a wurtzite-phase Al0.67Sc0.33N(0001) layer between two platinum (111) contacts held at the same potential (8 cation planes thick, ordered alloy with zigzag chains of the rarer cation, fcc Pt strained to fit the film, abrupt single-domain model, with 1 N removed and 1 O added for each outermost cation at its top interface, polarized away from the top interface) was studied in spin-polarized r2SCAN+rVV10 on geometries relaxed without spin (remark: the same calculation in HSE06 missed its lab check), where its φBn at the interface where P points from the electrode into the film equals 1.78 eV, its φBn at the interface where P points from the film into the electrode equals 2.18 eV, its hole SBH at the interface on the tail side of the polarization vector equals 1.61 eV and its Schottky barrier for holes ΦBp (P toward the contact) equals 1.20 eV.